Simulation summary

NbLaSr2O6 (space group C2/m, No. 12) / MACE-MPA-0 (machine-learned potential) / compression modulus 121 GPa
Cu3Ir2Mo3 (space group Amm2, No. 38) / DFT (PBEsol) / lowest ω_opt(Γ) (< 0 if imaginary) 78.87 1/cm
Ba2ScAlO5 (space group Imma) / DFT-LDA / conduction-band effective mass 0.57 m_0
In4NiCoCa2 (space group Amm2, No. 38) / MACE-MPA-0 (machine-learned potential) / formation enthalpy -0.30 eV/atom
CdAlBiS (space group R3m) / PET-OMAD-S (machine-learned potential) / compression modulus 46 GPa
AuTiZr2 (space group P4/mmm, No. 123), (100)-plane biaxial strain: -0.8% / r2SCAN-L / average volume per atom 20.0 Å^3/atom
Ge2BiSbTe5 (space group Cm) / HSE06 hybrid DFT / calculated E_g (direct) 0.472 eV
BiK2LiF6 (space group R-3, No. 148) / HISS / conduction-band effective mass 1.70 m_0